1. Zr2WTi2C5 (space group R-3m, rhombohedral), external pressure of 4 GPa: r²SCAN N(E) within ~0.4 eV of EF 0.226 states/eV per atom
2. HfNbPt2S8 (space group P2/m, monoclinic): rev-vdW-DF2 N(E) within ~0.4 eV of EF 0.384 states/eV per atom
3. WTi3O8 (space group Immm, orthorhombic), +1.2% (001) biaxial strain: r²SCAN (remark: doubtful: the average over energy may be far from the value at the Fermi level itself, and can even change the other way) N(E) within ~0.4 eV of EF 0.385 states/eV per atom
4. Ti2Co5NiAl4 (space group I4/mmm, tetragonal), +1.5% strain applied along the [001] axis: AM05 N(E) within ~0.4 eV of EF 0.708 states/eV per atom
5. RhNiCu2Al4 (space group Imma, orthorhombic): PBEsol N(E) within ~0.4 eV of EF 0.304 states/eV per atom, Voigt–Reuss–Hill shear modulus 72.07 GPa, VRH-averaged elastic modulus E 188.0 GPa, maximum phonon frequency at Γ (simulation cell) 380.9 cm-1, relative energy vs. Amm2 ordering 0.042 meV per atom, polycrystalline Poisson's ratio ν (Hill average) 0.304
6. Sr3In2O4Te2 (space group R-3m, rhombohedral), lattice parameters set to Sr3Bi2O4Te2 values: r2SCAN+D3(BJ) N(E) within ~0.4 eV of EF 0.281 states/eV per atom
7. Zn9Te2SeC9 (space group P-62m, hexagonal): r²SCAN N(E) within ~0.4 eV of EF 0.298 states/eV per atom
8. ScTiPbN (space group P-3m1, trigonal), P-3m1 configuration, 17% heteroatomic pairs: TM N(E) within ~0.4 eV of EF 0.520 states/eV per atom
9. TaSe5 (space group Cmcm), -0.5% biaxial strain in the (100) plane: rVV10 N(E) within ~0.4 eV of EF 0.409 states/eV per atom, strain-induced change in total energy 0.237 meV per atom, mean in-plane stress σ∥ (positive = tensile) -0.315 GPa
10. UOsGa5 (space group P4/mmm): r²SCAN N(E) within ~0.4 eV of EF 0.588 states/eV per atom, max. atomic spin moment ms 2.332 μB
11. Ti3V3MoNi (space group R-3, rhombohedral): HSE06 N(E) within ~0.4 eV of EF 0.761 states/eV per atom
12. Cu2ZnGeS4 (space group Ama2, orthorhombic): PBEsol N(E) within ~0.4 eV of EF 0.318 states/eV per atom
13. Nb3Mo13 (space group Amm2): SCAN+rVV10 (remark: doubtful) N(E) within ~0.4 eV of EF 0.464 states/eV per atom
14. AlB2-type VB2, lattice parameters set to MnB2 values: WC N(E) within ~0.4 eV of EF 0.367 states/eV per atom
15. Heusler HfCo2Ga: PBEsol N(E) within ~0.4 eV of EF 0.564 states/eV per atom, DOS spin polarization near EF 28.70 %, max. atomic spin moment ms 0.536 μB, magnetocrystalline anisotropy energy (positive for an easy axis) 0.000 meV per atom, E_MCA/V (easy axis positive) 0.000 MJ/m³, orbital moment of the most magnetic element 0.022 μB
16. In2Ru (space group P4/mmm): AM05 N(E) within ~0.4 eV of EF 0.488 states/eV per atom
17. Ca5Pt2Sn (space group I4/mcm, tetragonal), lattice parameters set to Sr5Pt2Sn values: r²SCAN N(E) within ~0.4 eV of EF 0.487 states/eV per atom, Voigt–Reuss–Hill shear modulus 12.92 GPa, VRH-averaged elastic modulus E 31.34 GPa, stiffness matrix element C11 34.51 GPa, stiffness matrix element C12 16.90 GPa, stiffness matrix element C13 7.81 GPa
18. PtNi4 (space group I4/mmm, tetragonal), AFM, alternating (110) planes: PBEsol N(E) within ~0.4 eV of EF 2.147 states/eV per atom, max. atomic spin moment ms 0.000 μB, total energy minus that of the run with ferromagnetic starting moments 32.99 meV per Ni atom
19. ζ-Mn2N: HSE06 (remark: doubtful: it relaxed to a cell whose proportions differ from the given one's by over 8%) N(E) within ~0.4 eV of EF 0.082 states/eV per atom, DOS spin polarization near EF -50.00 %, max. atomic spin moment ms 4.121 μB; vs measured: ordered moment = 1.6 μB (orthorhombic, for Mn, 120 K)
20. Sn3Zn3SeTe5 (space group P2/m, monoclinic), lattice parameters set to Pb3Zn3SeTe5 values: LDA N(E) within ~0.4 eV of EF 0.257 states/eV per atom
21. Ni5CuSb2 (space group R-3m), R-3m order with 100% unlike pairs: PBEsol N(E) within ~0.4 eV of EF 0.603 states/eV per atom
22. Zr2TiCo2Si3 (space group Cmc21), +2% biaxial strain in the (001) plane, other dimensions held: r²SCAN N(E) within ~0.4 eV of EF 0.755 states/eV per atom, strain-induced change in total energy 14.67 meV per atom, mean in-plane stress σ∥ (positive = tensile) 7.564 GPa
23. Ta2TiSi3C6 (space group P3m1, trigonal), +2% (11-20) biaxial strain: HSEsol (remark: doubtful: the average over energy may be far from the value at the Fermi level itself, and can even change the other way) N(E) within ~0.4 eV of EF 0.248 states/eV per atom
24. C8H6N2O2Te4 (space group P-1, triclinic): r2SCAN+D4 N(E) within ~0.4 eV of EF 0.088 states/eV per atom